First-principles data

With HSE06, we obtain for the O-for-C substitution in the near-interface region of SiO2 on polar-oriented 4H-SiC (6.2 Å inside 4H-SiC from interface 2, where its C face (000-1) meets SiO2, site bonded to 4 Si) (remark: one site in one model; this method missed its lab check) a +1/0 trap level above the valence band edge of amorphous SiO2 of 4.83 eV and a conduction band minimum of amorphous SiO2 minus the (+1/0) charge transition level of 2.64 eV.